At the DFT (r2SCAN) level, the H$_{i}$–V$_{Al}$ complex in theta-aluminum oxide (charge -2, Cs symmetry, atom: the defect's H, with 1 O as neighbours) shows a highest single-atom vibrational wavenumber with all other atoms frozen of 3576 cm⁻¹, a middle principal Einstein frequency of the atom with the rest of the lattice held fixed of 888 cm⁻¹ and a ν̃_E (softest axis, all other atoms fixed) of 588 cm⁻¹.
At the DFT (r2SCAN) level, N on B's site in BN (F-43m) (charge +1, C3v symmetry, atom: the defect's N, with 3 N as neighbours) shows a highest single-atom vibrational wavenumber with all other atoms frozen of 838 cm⁻¹, a middle principal Einstein frequency of the atom with the rest of the lattice held fixed of 825 cm⁻¹ and a ν̃_E (softest axis, all other atoms fixed) of 743 cm⁻¹.
According to DFT (r2SCAN), the Li$_{Al}$–B$_{Al}$ complex in aluminum nitride (charge -1, C1 symmetry, atom: the defect's Li, with 4 N as neighbours) (remark: further local modes may be missing) has a highest single-atom vibrational wavenumber with all other atoms frozen of 549 cm⁻¹, a middle principal Einstein frequency of the atom with the rest of the lattice held fixed of 510 cm⁻¹ and a ν̃_E (softest axis, all other atoms fixed) of 359 cm⁻¹.